low-density amorphous structure of InGaZnO4 at 5.53 grams per cubic centimetre, O atom (bonded to 3 In; 2.88 Å from the defect) at interstitial H (charge -1; as H on metal; nearest metals In at 1.8 Å, In at 2.3 Å, Ga at 3.2 Å, Zn at 3.5 Å and Ga at 3.5 Å)
functional: LAK on r²SCAN geometries
remark: such values missed their lab check; a learned potential made the glass; usually not the lowest form at this charge
quadrupole coupling C_Q of ¹⁷O: 4.80 MHz

gas-phase reaction Sb(NEt2)3 → Sb(NHEt)(NEt2)2 + C2H4
functional: CCSD(T)//PBE0-D3(BJ)
remark: not checked against measurements
reaction enthalpy at 298 K: 73.9 kJ/mol

4H-SiC, substitutional Rh impurity at the Si site (RhSi), on the hexagonal site of Si, net spin 1 μB at charge 0 and 2 μB at charge -1
functional: r²SCAN + one-dimensional multiphonon theory with HSE06 coupling
remark: from an extrapolated curve; other routes probably dominate; such values missed their lab check badly, and real capture can be far faster
direct multiphonon capture cross-section at 300 K (electron capture at charge 0): 1.3e-16 cm²
direct multiphonon capture cross-section at 300 K (hole capture at charge -1): 2.3e-23 cm²

isolated neutral Li–Ga atom pair, lowest electronic state found, the interaction energy over the bare nuclei's repulsion
functional: scalar-relativistic r²SCAN
remark: not checked against measurements
screening function (2.2 Å apart): -0.00107

bulk crystalline CuCl2 in C2/m, etch reaction CuCl2(s) + NMe3(g) → CuCl2(NMe3)(g)
functional: r²SCAN+rVV10
overall reaction energy per atom removed: 0.44 eV

AlN glass, reaction Al-N + H2O → Al-OH + H-N of one molecule with one Al-N bond, at one 1.87 Å bond picked as typical, with the attacked Al bonded to 4 N, and the leaving N to 3 Al at angles of 110° and 114° to the bond
functional: r²SCAN on r²SCAN+rVV10 geometries
remark: the same calculation in r2SCAN+rVV10 missed its lab check on reaction energies; a learned potential made the glass; other bonds change too; the search is unsure in glasses with a metal; the molecule falls apart with no barrier; the attacked bond doesn't fully break
reaction energy (from the free gas and the empty glass, negative if favourable): 0.14 eV

surface reaction TiF4_ads + H_ads → TiF3_ads + HF_ads on Al-terminated Al3Ti(110)
functional: rev-vdW-DF2
remark: this method missed its lab check; the saddle is only one stage's, and another may be higher; DFT didn't follow the whole path
activation barrier from the separately adsorbed reactants: 2.33 eV

loss of H⁻ from TeH(CF3) on gas-phase electron attachment to leave neutral Te(CF3)
functional: CCSD(T)//ωB97X-D3(BJ)
remark: not checked against measurements
thermochemical threshold energy at 0 K: 2.02 eV

alpha-quartz SiO2, B in an interstitial position (B_i), charge +3, atom: O with 1 B at 1.51 Å and 2 Si at 1.74 to 1.77 Å, 1.5 Å from the defect
functional: HSE06 ΔSCF on r²SCAN geometries
remark: such values missed their lab check
core-level O 1s binding-energy shift (relative to the perfect crystal): 5.32 eV

perovskite (BaTiO3)_8 cell with 2 H inserted interstitially and 1 of the Ba sites left empty, lowest arrangement found, stress-free, space group P1
functional: GGA-PBEsol
remark: not checked against measurements
computed band gap: 2.19 eV

cubic CoAl in #221, free-standing 1 nm thick (110) film, 5 atomic layers, 300 K, current along [001]
functional: r²SCAN on rescaled PBEsol geometries
remark: not checked against measurements
ballistic conductance per width (Fermi level shifted by -0.2 eV): 10.5 G₀/nm
ballistic conductance per width (Fermi level shifted by -0.1 eV): 11.1 G₀/nm
ballistic conductance per width (Fermi level shifted by +0.1 eV): 9.11 G₀/nm
ballistic conductance per width (Fermi level shifted by +0.2 eV): 8.75 G₀/nm

NO* on Co/Si-terminated CoSi2(110)
functional: detailed balance with unit sticking on RPBE//rev-vdW-DF2
remark: the same calculation in rev-vdW-DF2 missed its lab check on binding energies
log10 of the desorption rate constant in s⁻¹ (200 °C): -2.1
log10 of the desorption rate constant in s⁻¹ (300 °C): 1.0
log10 of the desorption rate constant in s⁻¹ (400 °C): 3.2